DFT results

formula	space group	case	theory	change in distance of the outermost Nd atoms from the slab midplane on relaxation [Å]
NdFe₂Si₂	I4/mmm	(0 0 1) face, terminated by a half-occupied layer of Nd, with Si beneath	DFT (r2SCAN)	-0.19